First-principles data

We ran HISS on vanadium (V, which isn't a vacancy) on Hf's site in monoclinic HfO2 (space group P21/c) (net spin 2 μB at charge -1 and 3 μB at charge -2) (remark: the host also self-traps holes; such values missed their lab check) and found that its free-to-bound emission linewidth at 0 K (hole capture in charge state -2) is 0.56 eV. When Cl on C's site next to a vacancy of C in 4H-SiC (space group P63mc) (on the hexagonal site of C and the hexagonal site of C, net spin 0 μB at charge +1 and 1 μB at charge 0) is calculated with HSE06 hybrid DFT (remark: such values missed their lab check), the free-to-bound emission linewidth at 0 K (hole capture in charge state 0) is 0.48 eV. When the Nb_Si defect in α-quartz silicon(IV) oxide (total magnetization (μB): 1 for q = 0, 2 for q = -1) is calculated with HSE06 hybrid DFT (remark: such values missed their lab check), the free-to-bound emission linewidth at 0 K (hole capture in charge state -1) is 0.63 eV. We ran HISS on interstitial Fe next to interstitial H in diamond cubic Si (space group Fd-3m) (net spin 2 μB at charge +1 and 3 μB at charge 0, in a metastable form at charge +1) (remark: such values missed their lab check) and found that its PL FWHM (0 K, electron capture, initial charge +1) is 0.12 eV and its free-to-bound emission linewidth at 0 K (hole capture in charge state 0) is 0.11 eV. We ran HISS on a nearest-neighbor Ga_Si–V_Si pair in zinc-blende Si0.5Ge0.5 (ordered compound, not a random alloy, M_tot(q = -1) = 0 μB, M_tot(q = -2) = 1 μB) (remark: the same atoms are lower as another defect; the spin is unsure; a lower electronic state was found; the pair isn't bound at some charges; such values missed their lab check) and found that its PL FWHM (0 K, electron capture, initial charge -1) is 0.11 eV and its free-to-bound emission linewidth at 0 K (hole capture in charge state -2) is 0.09 eV. We ran HISS on a nearest-neighbor Sc_Ga–H_i pair in gallium mononitride (GaN) (total magnetization (μB): 1 for q = 0, 0 for q = -1) (remark: one charge is never the lowest (negative U); the pair isn't bound at some charges; such values missed their lab check) and found that its PL FWHM (0 K, electron capture, initial charge 0) is 0.61 eV and its free-to-bound emission linewidth at 0 K (hole capture in charge state -1) is 0.46 eV. We ran DD-r²SCAN on the Bi_Si defect in beta-trisilicon tetranitride (spin state with total moment 1 μB for defect charge 0 and 0 μB for defect charge -1, metastable form of the defect at charge 0) (remark: it has rearranged away from the named sites; one charge is never the lowest (negative U); such values missed their lab check) and found that its PL FWHM (0 K, electron capture, initial charge 0) is 0.68 eV and its free-to-bound emission linewidth at 0 K (hole capture in charge state -1) is 0.65 eV. We ran DD-r²SCAN on Au on Ga's site in zinc-blende GaP (space group F-43m) (net spin 2 μB at charge 0 and 1 μB at charge -1) (remark: the spin is unsure; such values missed their lab check) and found that its PL FWHM (0 K, electron capture, initial charge 0) is 0.12 eV and its free-to-bound emission linewidth at 0 K (hole capture in charge state -1) is 0.12 eV. When the V_Zr defect in ordered Hf0.5Zr0.5O2 (space group Pc) (spin state with total moment 1 μB for defect charge -3 and 0 μB for defect charge -4, metastable form of the defect at charge -4) is calculated with DD-r²SCAN (remark: one charge is never the lowest (negative U); the host also self-traps holes; such values missed their lab check), the free-to-bound emission linewidth at 0 K (hole capture in charge state -4) is 0.52 eV. When a nearest-neighbor Bi_Ge–V_Ge pair in germanium (Ge) (total magnetization (μB): 2 for q = -1, 1 for q = -2) is calculated with HSE06 hybrid DFT (remark: the spin is unsure; depends on the cell's size; such values missed their lab check), the PL FWHM (0 K, electron capture, initial charge -1) is 0.07 eV and the free-to-bound emission linewidth at 0 K (hole capture in charge state -2) is 0.05 eV. We ran HSE06 hybrid DFT on the Cu_Ga defect in β-gallium sesquioxide (Ga site in a shell of 6 O, mean radius 2.00 Å, charge states 0 and -1 with net moments of 2 μB and 1 μB respectively) (remark: the host also self-traps holes; such values missed their lab check) and found that its free-to-bound emission linewidth at 0 K (hole capture in charge state -1) is 0.51 eV. When the Se_O defect in indium gallium zinc oxide (InGaZnO4) (space group P2/m) (cation-ordered structure, O site coordinated by 2 Ga + 2 Zn, average distance 2.03 Å, total magnetic moment 1 μB for q = +1 and 0 μB for q = 0, metastable configuration for q = 0) is calculated with HSE06 hybrid DFT (remark: one charge is never the lowest (negative U); such values missed their lab check), the PL FWHM (0 K, electron capture, initial charge +1) is 0.42 eV and the free-to-bound emission linewidth at 0 K (hole capture in charge state 0) is 0.39 eV. When Cr on Zr's site in monoclinic ZrO2 (space group P21/c) (net spin 3 μB at charge -1 and 4 μB at charge -2) is calculated with DD-r²SCAN (remark: one vibration describes it poorly; the host also self-traps holes; such values missed their lab check), the free-to-bound emission linewidth at 0 K (hole capture in charge state -2) is 0.46 eV. When Ga on C's site in C (space group Fd-3m) (net spin 1 μB at charge 0 and 0 μB at charge -1) is calculated with HSE06 hybrid DFT (remark: such values missed their lab check), the PL FWHM (0 K, electron capture, initial charge 0) is 0.35 eV. When the Se_O defect in corundum (aluminum(III) oxide) (total magnetization (μB): 0 for q = +4, 1 for q = +3) is calculated with HISS (remark: it has rearranged away from the named sites; one charge is never the lowest (negative U); an unsure charge correction; such values missed their lab check), the PL FWHM (0 K, electron capture, initial charge +4) is 0.70 eV and the free-to-bound emission linewidth at 0 K (hole capture in charge state +3) is 0.78 eV. When the V_Al defect in aluminium nitride (AlN) (total magnetization (μB): 2 for q = +1, 3 for q = 0) is calculated with HSE06 hybrid DFT (remark: may be a broken-symmetry spin state; such values missed their lab check), the PL FWHM (0 K, electron capture, initial charge +1) is 0.44 eV and the free-to-bound emission linewidth at 0 K (hole capture in charge state 0) is 0.44 eV.